Relaxed structures from a DFT study of a free-standing 1.12 nm thick (110) film of W (Im-3m); 5 atomic layers, with 7 N atoms/nm² adsorbed in an ordered layer on the top face

They can include metastable forms, forms that only their symmetry keeps from distorting, and reference structures, such as a clean host or a free molecule. Many lattices were held, and may come from another functional.

A film (1 N and 10 W atoms), relaxed in PBEsol:
11
Lattice="1.8318 2.5906 0 -3.6637 2.5906 0 0 0 24" pbc="T T F"
W -3.553 2.564 7.667
W -0.806 2.564 7.673
W -1.722 1.269 9.814
W -2.639 3.86 9.815
W -3.552 2.562 12.04
W -0.806 2.563 12.042
W -1.735 1.276 14.249
W -2.641 3.86 14.277
W -3.576 2.577 16.404
W -0.803 2.56 16.553
N -1.241 0.926 17.611

A film (1 N and 10 W atoms), relaxed in r2SCAN:
11
Lattice="1.8318 2.5906 0 -3.6637 2.5906 0 0 0 24" pbc="T T F"
W -0.968 2.603 7.599
W 1.78 2.603 7.605
W 0.867 1.306 9.766
W -0.051 3.898 9.768
W -0.966 2.601 12.013
W 1.781 2.602 12.02
W 0.879 1.297 14.245
W -0.047 3.895 14.274
W -0.949 2.59 16.407
W 1.77 2.61 16.581
N 0.381 1.649 17.639
